1. SnGe (space group F-43m): r²SCAN+rVV10 ΔHf 0.03 eV per atom
2. Y2V2O3S3 (space group P-4m2): PW91 (remark: doubtful: it includes the strain energy of another functional's geometry) ΔHf -2.03 eV per atom
3. 4H-SiC (space group P63mc), started as P63mc (form 1): revTPSS (remark: doubtful: it includes the strain energy of another functional's geometry) ΔHf -0.37 eV per atom; vs observed: formation enthalpy = -66.6 kJ/mol (4H)
4. CoNi3Pt8 (space group Pm-3m): PBEsol ΔHf 0.28 eV per atom
5. Sn2Pb3Si3 (space group P3m1): r2SCAN ΔHf 0.25 eV per atom
6. Ni2PI (space group Pmn21): WC (remark: doubtful: it includes the strain energy of another functional's geometry) ΔHf -0.18 eV per atom
7. Mg4ZnS5 (space group I4/m): MACE-MPA-0 (machine-learned potential) ΔHf -1.24 eV per atom
8. SnWS4 (space group P3m1): rev-vdW-DF2 ΔHf -0.49 eV per atom
9. Ge7Si (space group P3m1): PBEsol ΔHf 0.02 eV per atom
10. K2CuClBr2 (space group P3m1): PET-OMat-S (machine-learned potential) ΔHf -1.30 eV per atom
11. PbZnSSe (space group P3m1): LDA ΔHf -0.48 eV per atom
12. Ga4PAs3 (space group P-4m2): PET-MAD-S 1.6 (machine-learned potential) ΔHf -0.46 eV per atom
13. Ga3Al3As2PSb3 (space group P31m), P31m order with 33% unlike pairs: PBE ΔHf -0.27 eV per atom
14. Mg3In2GeO8 (space group Cm): LDA (remark: doubtful: it includes the strain energy of another functional's geometry) ΔHf -2.28 eV per atom
15. Ba3Hf3Al2N2 (space group P-4m2): PBE (remark: doubtful) ΔHf -0.20 eV per atom
16. Cs5Cl3Br2 (space group Immm): optB88-vdW ΔHf -2.36 eV per atom
17. strontium magnesium fluoride (space group P4/nmm): PET-MAD-S 1.6 (machine-learned potential) ΔHf -3.88 eV per atom
18. iron digermanide (space group Fmmm): MACE-MPA-0 (machine-learned potential) ΔHf -0.03 eV per atom
19. MnPtGe (space group P63/mmc): AM05 (remark: doubtful: it includes the strain energy of another functional's geometry) ΔHf -0.23 eV per atom
20. W2PtAl5 (space group P4/mmm): PET-OMat-S (machine-learned potential) ΔHf -0.17 eV per atom
21. CdPTe3 (space group C2/m): PET-OMAD-S+D3(BJ) (machine-learned potential) ΔHf 0.01 eV per atom
22. NaBiTe2 (space group Fdd2): PBEsol ΔHf -0.48 eV per atom
23. SrCaZr2O6 (space group Cmmm): r²SCAN+D3(BJ)-ATM ΔHf -3.58 eV per atom
24. CoRuSn4 (space group P4/mmm): PBE (remark: doubtful: it includes the strain energy of another functional's geometry) ΔHf -0.01 eV per atom